Calculated properties

formula & case & theory & remark & result \\
\hline
InGaZnO₄ in the amorphous state & hydroxyl's O at interstitial H (charge +1) & r2SCAN with a full core hole & such values missed their lab check; a learned potential made the glass; some sites aren't minima in HSE06; some sites include a lasting rearrangement of the glass & mean O K-edge XAS centroid shift for the 8 sites bonded to 1 In and 1 Ga, relative to the same atom in the defect-free structure 0.95 eV; shift of the centroid of the O K-edge absorption (relative to the same atom without the defect, mean over the 8 sites where it's bonded to 1 In, 1 Ga and 1 Zn) 0.74 eV; mean O K-edge XAS centroid shift for the 4 sites bonded to 1 In and 1 Zn, relative to the same atom in the defect-free structure 0.73 eV; mean O K-edge XAS centroid shift for the 11 sites bonded to 1 In and 2 Zn, relative to the same atom in the defect-free structure 0.91 eV \\
a-In-Ga-O (cation ratio In:Ga = 1:1) & hydroxyl's O at interstitial H (charge +1) & r2SCAN with half a core hole & such values missed their lab check; a learned potential made the glass; some sites include a lasting rearrangement of the glass & shift of the centroid of the O K-edge absorption (relative to the same atom without the defect, mean over the 3 sites where it's bonded to 3 In) 1.44 eV; mean O K-edge XAS centroid shift for the 4 sites bonded to 1 In and 1 Ga, relative to the same atom in the defect-free structure 1.62 eV \\
In₂O₃ in the amorphous state & hydroxyl's O at interstitial H (charge +1) & LAK with a full core hole on r2SCAN geometries & such values missed their lab check; a learned potential made the glass; some sites aren't minima in HSE06; some sites include a lasting rearrangement of the glass & change in centroid energy of an atom's O K-edge absorption on introducing the defect, average of 16 sites 1.10 eV; change in centroid energy of an atom's O K-edge absorption on introducing the defect, lowest of 16 sites 0.59 eV; shift in the centre of gravity of the O K-edge absorption with respect to the same atom in the absence of the defect, maximum across 16 sites 1.86 eV; SD (1σ) of the shift in O K-edge XANES centroid energy over 16 sites 0.33 eV; shift of the centroid of the O K-edge absorption (relative to the same atom without the defect, mean over the 4 sites where it's bonded to 2 In) 1.18 eV; shift of the centroid of the O K-edge absorption (relative to the same atom without the defect, mean over the 11 sites where it's bonded to 3 In) 1.06 eV \\
amorphous InGaZnO_x (In/Ga/Zn molar ratio 3/1/1) & O atom (of those within 4 Å) whose 1s level changes most at an O vacancy (charge +2) & LAK with a full core hole on r2SCAN geometries & such values missed their lab check; a learned potential made the glass; some sites aren't minima in HSE06; some sites include a lasting rearrangement of the glass & change in centroid energy of an atom's O K-edge absorption on introducing the defect, average of 16 sites -0.06 eV; change in centroid energy of an atom's O K-edge absorption on introducing the defect, lowest of 16 sites -0.32 eV; shift in the centre of gravity of the O K-edge absorption with respect to the same atom in the absence of the defect, maximum across 16 sites 0.22 eV; SD (1σ) of the shift in O K-edge XANES centroid energy over 16 sites 0.17 eV; mean O K-edge XAS centroid shift for the 3 sites bonded to 2 In and 1 Ga, relative to the same atom in the defect-free structure -0.07 eV; shift of the centroid of the O K-edge absorption (relative to the same atom without the defect, mean over the 3 sites where it's bonded to 3 In) -0.20 eV \\
amorphous InGaZnO_x (In/Ga/Zn molar ratio 1/2/1) & O atom (of those within 4 Å) whose 1s level changes most at an O vacancy (charge +2) & r2SCAN with half a core hole & such values missed their lab check; a learned potential made the glass; some sites include a lasting rearrangement of the glass & change in centroid energy of an atom's O K-edge absorption on introducing the defect, average of 16 sites -0.10 eV; change in centroid energy of an atom's O K-edge absorption on introducing the defect, lowest of 16 sites -0.67 eV; shift in the centre of gravity of the O K-edge absorption with respect to the same atom in the absence of the defect, maximum across 16 sites 0.84 eV; SD (1σ) of the shift in O K-edge XANES centroid energy over 16 sites 0.35 eV \\
amorphous InGaZnO_x (In/Ga/Zn molar ratio 4/1/1) & O atom (of those within 4 Å) whose 1s level changes most at an O vacancy (charge 0) & LAK with a full core hole on r2SCAN geometries & such values missed their lab check; a learned potential made the glass; some sites may ionize in a larger cell; some sites aren't minima in HSE06; some sites include a lasting rearrangement of the glass & change in centroid energy of an atom's O K-edge absorption on introducing the defect, average of 12 sites -0.09 eV; change in centroid energy of an atom's O K-edge absorption on introducing the defect, lowest of 12 sites -0.35 eV; shift in the centre of gravity of the O K-edge absorption with respect to the same atom in the absence of the defect, maximum across 12 sites 0.18 eV; SD (1σ) of the shift in O K-edge XANES centroid energy over 12 sites 0.19 eV \\
amorphous In-Ga-Zn oxide (In:Ga:Zn = 2:1:1) & hydroxyl's O at interstitial H (charge +1) & LAK with a full core hole on r2SCAN geometries & such values missed their lab check; a learned potential made the glass; some sites aren't minima in HSE06; some sites include a lasting rearrangement of the glass & change in centroid energy of an atom's O K-edge absorption on introducing the defect, average of 16 sites 1.02 eV; change in centroid energy of an atom's O K-edge absorption on introducing the defect, lowest of 16 sites 0.75 eV; shift in the centre of gravity of the O K-edge absorption with respect to the same atom in the absence of the defect, maximum across 16 sites 1.32 eV; SD (1σ) of the shift in O K-edge XANES centroid energy over 16 sites 0.16 eV \\
amorphous InGaZnO_x (In/Ga/Zn molar ratio 1/1/2) & O atom (of those within 4 Å) whose 1s level changes most at an O vacancy (charge +2) & r2SCAN with a full core hole & such values missed their lab check; a learned potential made the glass; some sites aren't minima in HSE06; most sites include a lasting rearrangement of the glass & change in centroid energy of an atom's O K-edge absorption on introducing the defect, average of 16 sites -0.03 eV; change in centroid energy of an atom's O K-edge absorption on introducing the defect, lowest of 16 sites -0.22 eV; shift in the centre of gravity of the O K-edge absorption with respect to the same atom in the absence of the defect, maximum across 16 sites 0.32 eV; SD (1σ) of the shift in O K-edge XANES centroid energy over 16 sites 0.16 eV \\
amorphous InGaZnO_x (In/Ga/Zn molar ratio 3/1/2) & O atom (of those within 4 Å) whose 1s level changes most at an O vacancy (charge 0) & r2SCAN with half a core hole & such values missed their lab check; a learned potential made the glass; some sites may ionize in a larger cell; some sites include a lasting rearrangement of the glass & change in centroid energy of an atom's O K-edge absorption on introducing the defect, average of 14 sites -0.17 eV; change in centroid energy of an atom's O K-edge absorption on introducing the defect, lowest of 14 sites -0.55 eV; shift in the centre of gravity of the O K-edge absorption with respect to the same atom in the absence of the defect, maximum across 14 sites 0.16 eV; SD (1σ) of the shift in O K-edge XANES centroid energy over 14 sites 0.23 eV \\
amorphous In-Zn oxide (In:Zn = 1:3) & hydroxyl's O at interstitial H (charge +1) & LAK with a full core hole on r2SCAN geometries & such values missed their lab check; a learned potential made the glass; some sites include a lasting rearrangement of the glass & change in centroid energy of an atom's O K-edge absorption on introducing the defect, average of 15 sites 0.93 eV; change in centroid energy of an atom's O K-edge absorption on introducing the defect, lowest of 15 sites 0.43 eV; shift in the centre of gravity of the O K-edge absorption with respect to the same atom in the absence of the defect, maximum across 15 sites 1.36 eV; SD (1σ) of the shift in O K-edge XANES centroid energy over 15 sites 0.27 eV; mean O K-edge XAS centroid shift for the 3 sites bonded to 1 In and 2 Zn, relative to the same atom in the defect-free structure 0.74 eV; shift of the centroid of the O K-edge absorption (relative to the same atom without the defect, mean over the 9 sites where it's bonded to 3 Zn) 0.97 eV \\